Formula; Symmetry; Case; Theory; Lattice constant a [Å]; Lattice constant c [Å]; Mean distance from the doped site to its 6 nearest neighbours [Å]; Change in volume per atom [%]
LaYBiTe; R3m; substitutional P impurity at the Te site, substituted fraction x = 1/7; r²SCAN; 4.517; 22.05; 2.964; -1.530